DFT results

We ran HISS on a nanosheet of ZrBrCl and found that its ionization energy is 5.0 eV. When P substituting for Te (PTe) in Cu<sub>2</sub>CdSiS<sub>2</sub>Te<sub>2</sub> (C2) (1 in 8) is calculated with PBEsol, the computed widest gap near the Fermi level is 0.718 eV and the computed gap between filled and empty levels is 0.000 eV.